Relaxed structures from a DFT study of interstitial Cu at the perfect basal screw dislocation in GaN (P63mc)

They can include metastable forms and reference structures, such as a clean host or a free molecule. Learned potentials proposed many of the starting structures, and made any amorphous part.

The defect in the dipole's cell (CuGa288N288, charge +2, net moment 1 μB), relaxed in r2SCAN:
577
Lattice="16.6421 -15.5336 1.5917 16.5744 15.5336 -1.592 0 0 12.7345" pbc="T T T"
N 23.272 7.438 -0.714
Ga 10.37 8.067 -0.615
N 12.212 7.443 -0.47
Ga 21.434 8.1 -0.53
N 21.439 10.048 -0.503
Ga 12.224 10.649 -0.473
N 21.443 4.847 -0.43
Ga 12.22 5.495 -0.415
N 17.74 7.455 -0.416
Ga 15.9 8.089 -0.4
N 15.904 10.038 -0.398
Ga 17.741 10.681 -0.397
N 15.906 4.861 -0.318
Ga 17.739 5.508 -0.332
N 17.739 12.63 -0.32
Ga 15.902 13.263 -0.29
N 23.077 2.041 -0.163
N 12.201 2.262 -0.186
Ga 15.89 2.913 -0.151
Ga 21.376 2.892 -0.222
N 17.724 2.269 -0.145
N 15.926 -0.32 0.136
Ga 17.754 0.322 0.113
N 21.416 -0.39 0.233
Ga 12.236 0.317 0.181
N 3.862 2.276 0.21
Ga 29.748 2.908 0.192
N 17.768 -2.907 0.328
Ga 15.929 -2.271 0.301
N 26.014 2.211 0.349
N 12.245 -2.912 0.387
Ga 21.444 -2.325 0.442
N 10.426 -0.319 0.376
Ga 10.411 -2.264 0.53
N 10.405 -5.484 0.647
Ga 23.225 0.186 0.553
Ga 7.603 2.904 0.559
N 7.612 4.851 0.616
Ga 26.052 5.493 0.611
Ga 23.308 -4.875 0.688
N 23.296 -2.923 0.689
Ga 6.7 -4.838 0.927
N 24.222 4.828 0.937
Ga 24.203 8.092 0.859
N 27.023 -5.517 0.965
N 6.691 -2.886 0.96
Ga 9.442 5.483 0.97
N 9.434 7.433 0.962
Ga 27.046 -2.325 1.116
Ga 24.21 2.883 1.071
N 20.505 7.452 1.072
Ga 13.139 8.078 1.131
N 13.145 10.025 1.125
Ga 20.506 10.683 1.106
N 28.878 -2.938 1.225
Ga 4.854 -2.265 1.173
N 9.391 2.247 1.242
N 13.147 4.855 1.199
Ga 20.502 5.505 1.168
N 14.979 7.448 1.192
Ga 18.663 8.093 1.168
N 18.668 10.042 1.183
Ga 14.983 10.669 1.198
N 27.107 -0.377 1.345
Ga 6.642 0.353 1.318
N 18.665 4.867 1.263
Ga 14.982 5.5 1.261
N 14.986 12.618 1.288
Ga 18.662 13.268 1.279
N 4.838 -0.316 1.391
N 20.432 2.253 1.399
Ga 13.133 2.91 1.396
Ga 18.623 2.918 1.436
N 32.542 -0.32 1.464
Ga 1.154 0.328 1.484
Ga 28.898 0.308 1.456
N 14.964 2.267 1.455
N 15.002 -13.266 1.724
N 18.665 -0.329 1.74
Ga 14.995 0.319 1.709
Ga 18.68 -12.612 1.753
N 13.171 -0.322 1.786
Ga 20.481 0.317 1.759
N 28.823 2.256 1.777
Ga 4.793 2.927 1.842
N 18.696 -10.662 1.913
Ga 15.016 -10.032 1.918
N 15.006 -2.91 1.907
Ga 18.683 -2.279 1.919
Ga 27.001 2.903 1.94
N 13.176 -10.678 1.978
Ga 20.533 -10.024 2.003
N 15.006 -8.082 1.991
Ga 18.691 -7.445 2.012
N 18.691 -5.496 2.005
Ga 15.008 -4.86 1.993
N 20.518 -2.924 2.039
Ga 13.169 -2.271 1.954
Ga 9.439 0.319 1.96
N 6.591 2.245 2.027
N 20.532 -8.076 2.103
Ga 13.17 -7.445 2.056
N 13.17 -5.497 2.07
Ga 20.532 -4.874 2.09
N 9.465 -8.09 2.217
N 9.462 -2.898 2.162
N 24.308 -0.367 2.172
N 26.996 4.847 2.16
Ga 6.662 5.485 2.2
Ga 24.236 -7.464 2.315
N 24.245 -5.51 2.298
Ga 9.471 -4.846 2.251
Ga 24.257 -2.307 2.302
N 7.635 -5.49 2.494
Ga 26.086 -4.89 2.547
Ga 7.638 -2.25 2.542
Ga 23.267 5.493 2.545
N 23.271 7.442 2.469
N 10.387 4.847 2.6
Ga 10.369 8.07 2.57
Ga 21.431 8.094 2.649
N 26.081 -2.942 2.655
N 12.21 7.443 2.715
N 21.438 10.044 2.679
Ga 12.216 10.657 2.71
N 3.924 -2.9 2.763
Ga 29.795 -2.284 2.844
N 7.686 -0.308 2.757
N 23.185 2.219 2.77
Ga 10.376 2.906 2.832
N 21.431 4.866 2.757
Ga 12.219 5.495 2.768
Ga 17.736 5.509 2.848
N 17.74 7.456 2.767
Ga 15.9 8.089 2.783
N 15.905 10.038 2.787
Ga 17.743 10.679 2.784
Ga 26.065 0.296 2.89
Ga 21.39 2.913 2.931
N 15.902 4.863 2.866
N 17.741 12.629 2.863
Ga 15.905 13.262 2.895
N 29.813 -0.334 3.024
Ga 3.903 0.341 3.032
N 12.201 2.261 2.997
N 17.703 2.269 3.045
Ga 15.877 2.915 3.036
N 2.081 -0.315 3.05
Ga 31.631 0.32 3.081
N 17.76 -13.259 3.323
Ga 15.931 -12.619 3.33
N 15.913 -0.322 3.322
Ga 17.736 0.324 3.298
N 21.44 -0.331 3.404
Ga 12.235 0.317 3.363
N 3.863 2.276 3.394
Ga 29.759 2.913 3.375
N 15.937 -10.67 3.496
Ga 17.774 -10.027 3.511
N 17.76 -2.909 3.517
Ga 15.922 -2.272 3.486
N 26.008 2.243 3.52
N 21.463 -10.657 3.596
Ga 12.257 -10.031 3.594
N 17.769 -8.078 3.598
Ga 15.93 -7.444 3.584
N 15.93 -5.495 3.588
Ga 17.768 -4.86 3.588
N 12.243 -2.914 3.57
Ga 21.457 -2.287 3.623
N 10.425 -0.319 3.558
Ga 23.244 0.344 3.552
N 12.239 -8.083 3.653
Ga 21.463 -7.452 3.711
N 21.467 -5.5 3.697
Ga 12.244 -4.862 3.667
Ga 10.411 -2.264 3.713
Ga 7.604 2.904 3.744
Ga 10.401 -7.443 3.796
N 10.403 -5.493 3.826
N 7.613 4.852 3.801
Ga 26.059 5.506 3.789
N 23.302 -8.096 3.886
Ga 23.305 -4.872 3.869
N 23.29 -2.919 3.866
Ga 24.204 8.1 4.036
N 27.019 -5.514 4.149
Ga 6.699 -4.841 4.107
N 6.691 -2.889 4.142
N 24.226 4.865 4.125
N 9.433 7.437 4.147
Ga 24.227 2.924 4.162
Ga 9.442 5.486 4.155
Ga 27.032 -2.286 4.278
Ga 20.492 5.516 4.345
N 20.501 7.462 4.256
Ga 13.137 8.082 4.313
N 13.142 10.03 4.306
Ga 20.505 10.685 4.287
N 28.862 -2.927 4.405
Ga 4.854 -2.266 4.355
N 9.392 2.247 4.427
N 13.144 4.857 4.383
N 18.659 4.872 4.446
Ga 14.978 5.503 4.444
N 14.976 7.451 4.375
Ga 18.66 8.098 4.351
N 18.667 10.046 4.367
Ga 14.98 10.672 4.38
N 27.054 -0.336 4.451
Ga 6.643 0.353 4.501
N 14.981 12.622 4.469
Ga 18.662 13.269 4.462
N 4.839 -0.316 4.575
Ga 28.867 0.31 4.616
N 14.956 2.268 4.642
N 20.444 2.271 4.558
Ga 13.128 2.913 4.581
Ga 18.624 2.924 4.607
N 32.55 -0.321 4.653
Ga 1.159 0.329 4.67
N 15.012 -13.265 4.91
Ga 18.682 -12.611 4.937
N 18.666 -0.321 4.916
Ga 14.985 0.32 4.893
Ga 20.478 0.338 4.922
N 13.165 -0.322 4.97
N 28.824 2.259 4.955
Ga 4.793 2.929 5.026
N 18.697 -10.662 5.097
Ga 15.019 -10.03 5.101
N 15.003 -2.91 5.092
Ga 13.167 -2.272 5.137
Ga 18.683 -2.274 5.099
Ga 9.44 0.32 5.144
Ga 27.007 2.913 5.092
N 13.182 -10.675 5.161
Ga 20.534 -10.022 5.187
N 15.007 -8.08 5.175
Ga 13.17 -7.444 5.237
Ga 18.693 -7.441 5.196
N 18.695 -5.491 5.189
Ga 15.007 -4.86 5.177
N 20.523 -2.904 5.216
N 24.313 -0.332 5.237
N 6.591 2.245 5.211
N 20.533 -8.074 5.289
N 13.169 -5.496 5.254
Ga 20.534 -4.86 5.269
N 9.464 -2.897 5.344
N 27 4.855 5.34
N 9.467 -8.081 5.402
Ga 9.473 -4.847 5.43
Ga 6.662 5.49 5.383
Ga 24.237 -7.456 5.499
N 24.245 -5.5 5.48
Ga 24.251 -2.28 5.456
N 23.268 7.468 5.65
N 7.636 -5.484 5.676
Ga 26.084 -4.871 5.724
Ga 7.639 -2.249 5.723
Ga 23.261 5.528 5.706
N 26.075 -2.918 5.825
N 23.17 2.235 5.835
N 10.387 4.848 5.785
Ga 10.368 8.079 5.751
Ga 21.426 8.11 5.83
N 3.925 -2.898 5.946
N 7.688 -0.307 5.94
N 21.429 4.889 5.939
N 12.208 7.447 5.898
N 17.737 7.461 5.95
N 21.437 10.056 5.863
Ga 12.215 10.662 5.892
Ga 29.788 -2.28 6.021
Ga 26.065 0.304 6.028
Ga 10.376 2.908 6.017
N 15.898 4.865 6.048
Ga 12.219 5.498 5.953
Ga 17.729 5.515 6.029
Ga 15.896 8.093 5.966
N 15.903 10.041 5.969
Ga 17.74 10.683 5.967
N 17.738 12.632 6.045
Ga 21.378 2.942 6.091
Ga 15.901 13.265 6.076
N 2.083 -0.315 6.236
N 29.795 -0.329 6.19
Ga 3.904 0.343 6.216
N 12.201 2.263 6.184
N 17.704 2.273 6.221
Ga 15.876 2.918 6.216
Ga 31.622 0.319 6.257
N 17.764 -13.259 6.508
Ga 15.936 -12.617 6.515
N 15.908 -0.321 6.502
Ga 12.236 0.319 6.549
Ga 17.726 0.327 6.472
Ga 29.763 2.913 6.55
N 21.43 -0.311 6.571
Ga 23.222 0.366 6.585
N 3.863 2.277 6.578
N 15.94 -10.668 6.68
Ga 17.776 -10.024 6.695
N 17.762 -2.906 6.699
Ga 15.922 -2.271 6.669
N 10.426 -0.317 6.743
N 26.011 2.255 6.679
N 21.464 -10.656 6.78
Ga 12.261 -10.027 6.774
N 12.241 -8.079 6.836
N 17.77 -8.075 6.781
Ga 15.931 -7.442 6.767
N 15.931 -5.492 6.771
Ga 17.769 -4.858 6.771
N 12.244 -2.911 6.756
Ga 21.457 -2.275 6.803
Ga 21.464 -7.443 6.894
N 21.47 -5.488 6.877
Ga 12.245 -4.858 6.851
Ga 10.412 -2.261 6.895
Ga 7.604 2.906 6.927
Ga 10.405 -7.433 6.975
N 10.405 -5.486 7.009
Ga 23.308 -4.853 7.047
N 23.296 -2.891 7.038
N 7.613 4.853 6.983
Ga 26.066 5.525 6.962
N 23.302 -8.09 7.069
Ga 24.238 2.969 7.183
Ga 24.209 8.127 7.211
N 27.016 -5.502 7.328
Ga 6.699 -4.832 7.288
N 6.691 -2.882 7.324
N 24.224 4.897 7.284
Ga 9.441 5.489 7.337
N 9.431 7.44 7.327
N 20.496 7.479 7.437
Ga 4.854 -2.263 7.538
Ga 27.028 -2.284 7.45
Ga 20.477 5.539 7.52
Ga 13.137 8.084 7.497
Ga 18.653 8.106 7.534
N 13.142 10.032 7.487
Ga 20.501 10.693 7.47
N 28.858 -2.922 7.586
N 27.046 -0.329 7.608
N 9.391 2.248 7.611
N 13.146 4.858 7.567
N 18.654 4.879 7.627
Ga 14.981 5.504 7.63
N 14.977 7.452 7.559
N 18.664 10.052 7.55
Ga 14.98 10.674 7.563
Ga 18.659 13.272 7.645
Ga 6.643 0.354 7.685
N 20.439 2.289 7.727
N 14.98 12.623 7.652
N 4.839 -0.314 7.759
N 32.543 -0.319 7.832
Ga 28.867 0.306 7.79
N 14.965 2.27 7.829
Ga 13.133 2.913 7.766
Ga 18.613 2.932 7.785
Ga 1.154 0.33 7.852
N 15.012 -13.265 8.091
Ga 18.682 -12.61 8.122
N 18.649 -0.321 8.089
Ga 14.993 0.322 8.081
Ga 20.439 0.354 8.078
N 28.83 2.256 8.132
N 13.171 -0.319 8.156
Ga 4.793 2.929 8.209
Ga 27.031 2.908 8.237
N 13.183 -10.674 8.342
N 18.698 -10.66 8.281
Ga 15.021 -10.028 8.284
N 15.005 -2.907 8.277
Ga 13.169 -2.268 8.322
Ga 18.684 -2.274 8.282
Ga 9.44 0.32 8.329
Ga 20.534 -10.02 8.37
N 15.008 -8.079 8.359
Ga 13.172 -7.441 8.42
Ga 18.694 -7.439 8.38
N 13.17 -5.494 8.438
N 18.698 -5.486 8.373
Ga 15.009 -4.857 8.361
N 20.529 -2.896 8.396
N 24.309 -0.308 8.392
N 6.591 2.246 8.394
N 20.534 -8.071 8.47
Ga 20.537 -4.855 8.451
N 9.464 -2.889 8.527
N 26.996 4.849 8.516
N 9.469 -8.067 8.584
Ga 9.475 -4.835 8.611
Ga 24.245 -2.26 8.643
Ga 6.662 5.49 8.565
Ga 24.236 -7.448 8.681
N 24.244 -5.488 8.661
Ga 23.231 5.599 8.849
N 23.262 7.514 8.82
N 7.638 -5.465 8.857
Ga 26.083 -4.861 8.906
Ga 7.638 -2.248 8.908
N 23.147 2.363 8.881
Ga 10.369 8.076 8.931
N 26.072 -2.901 9.006
N 10.388 4.849 8.967
Ga 21.414 8.125 9.016
N 21.432 10.066 9.048
N 3.923 -2.892 9.129
N 7.687 -0.305 9.125
N 21.419 4.928 9.116
Ga 12.219 5.497 9.136
N 12.209 7.446 9.08
N 17.74 7.461 9.137
Ga 12.218 10.661 9.075
Ga 29.787 -2.278 9.204
Ga 26.069 0.271 9.199
Ga 10.376 2.908 9.2
N 15.906 4.864 9.234
Ga 17.737 5.514 9.22
Ga 15.899 8.092 9.151
N 15.903 10.041 9.153
Ga 17.74 10.685 9.153
N 17.738 12.633 9.23
Ga 21.342 3 9.261
Ga 15.9 13.265 9.26
N 2.079 -0.313 9.418
N 29.792 -0.326 9.369
Ga 3.902 0.342 9.399
Ga 31.618 0.321 9.439
N 12.201 2.263 9.367
N 17.723 2.275 9.412
Ga 15.889 2.916 9.405
Ga 23.078 0.507 9.516
N 17.76 -13.258 9.691
Ga 15.931 -12.618 9.7
N 15.924 -0.318 9.69
N 21.4 -0.304 9.718
Ga 12.237 0.319 9.733
Ga 17.749 0.328 9.671
Ga 29.749 2.915 9.744
N 3.862 2.277 9.761
N 15.937 -10.669 9.865
Ga 17.775 -10.025 9.878
N 12.246 -2.908 9.939
N 17.765 -2.902 9.883
Ga 15.926 -2.269 9.853
N 10.427 -0.317 9.928
N 26.025 2.238 9.858
N 21.464 -10.655 9.963
Ga 12.265 -10.027 9.954
N 12.24 -8.079 10.018
N 17.77 -8.075 9.963
Ga 15.931 -7.442 9.951
N 15.932 -5.492 9.955
Ga 12.249 -4.853 10.035
Ga 17.77 -4.855 9.955
Ga 21.47 -2.273 9.985
Ga 24.369 3.222 10.014
Ga 21.466 -7.444 10.075
N 21.475 -5.488 10.057
Ga 10.412 -2.261 10.081
Ga 7.604 2.905 10.109
Ga 26.111 5.574 10.145
N 23.304 -8.09 10.25
Ga 10.412 -7.415 10.154
N 10.406 -5.474 10.191
Ga 23.312 -4.849 10.233
N 23.309 -2.877 10.232
N 7.613 4.853 10.166
N 24.234 5.012 10.42
Ga 24.203 8.106 10.412
N 27.019 -5.506 10.504
Ga 6.699 -4.835 10.477
N 6.691 -2.883 10.51
Ga 9.442 5.487 10.52
N 9.433 7.439 10.51
Ga 27.033 -2.288 10.642
N 20.503 7.472 10.629
Ga 4.853 -2.265 10.723
N 13.148 4.857 10.749
Ga 20.497 5.53 10.731
N 14.978 7.45 10.743
Ga 13.139 8.08 10.679
Ga 18.659 8.102 10.722
N 13.144 10.027 10.67
N 18.666 10.049 10.735
Ga 14.981 10.672 10.747
Ga 20.503 10.69 10.66
N 28.864 -2.924 10.77
N 27.051 -0.332 10.8
N 9.39 2.248 10.793
N 18.67 4.871 10.815
Ga 14.982 5.502 10.813
N 14.981 12.622 10.837
Ga 18.66 13.271 10.83
N 4.838 -0.315 10.942
Ga 6.642 0.354 10.869
N 20.491 2.276 10.916
Ga 13.134 2.912 10.948
N 32.539 -0.319 11.014
Ga 1.152 0.329 11.035
Ga 28.869 0.314 10.972
N 14.966 2.269 11.009
Ga 18.649 2.92 10.979
N 15.002 -13.263 11.276
Ga 18.681 -12.611 11.305
N 13.173 -0.32 11.339
N 18.697 -0.315 11.283
Ga 14.996 0.321 11.264
Ga 20.526 0.333 11.315
Cu 24.365 1.404 11.311
N 28.804 2.262 11.321
Ga 4.793 2.928 11.393
N 13.176 -10.673 11.528
N 18.697 -10.661 11.464
Ga 15.017 -10.03 11.469
N 15.006 -8.08 11.542
Ga 15.009 -4.859 11.545
N 15.006 -2.908 11.46
Ga 13.17 -2.269 11.506
Ga 18.692 -2.27 11.465
Ga 9.44 0.32 11.512
Ga 26.987 2.91 11.509
Ga 20.534 -10.022 11.553
Ga 13.169 -7.443 11.606
Ga 18.692 -7.443 11.563
N 13.169 -5.495 11.622
N 18.695 -5.492 11.554
Ga 20.535 -4.868 11.63
N 20.528 -2.914 11.564
N 6.59 2.246 11.577
N 20.534 -8.073 11.651
N 9.463 -2.896 11.712
N 26.982 4.853 11.702
Ga 6.662 5.487 11.749
N 9.481 -8.039 11.764
N 24.248 -5.496 11.844
Ga 9.473 -4.844 11.8
Ga 24.236 -7.455 11.863
Ga 24.277 -2.316 11.858
N 24.446 -0.417 11.946
N 7.634 -5.48 12.047
Ga 26.096 -4.887 12.094
Ga 7.638 -2.249 12.092
Ga 23.268 5.486 12.104
N 26.108 -2.943 12.201
N 10.388 4.848 12.15
N 3.923 -2.895 12.315
N 7.686 -0.306 12.309
Ga 29.788 -2.28 12.39
Ga 10.376 2.907 12.382
Ga 26.2 0.203 12.521
N 2.079 -0.314 12.601
N 29.787 -0.326 12.557
Ga 3.902 0.341 12.583
Ga 31.618 0.319 12.624
N 17.758 -13.258 12.874
Ga 15.929 -12.619 12.882
N 15.935 -10.67 13.048
N 21.463 -10.656 13.146
Ga 12.258 -10.032 13.147
Ga 17.773 -10.027 13.062
N 17.769 -8.078 13.147
Ga 15.93 -7.444 13.135
N 15.931 -5.494 13.138
Ga 17.771 -4.859 13.138
N 12.238 -8.083 13.204
N 21.466 -5.496 13.244
Ga 12.246 -4.858 13.22
Ga 21.462 -7.45 13.26
N 23.302 -8.093 13.433
Ga 10.407 -7.427 13.358
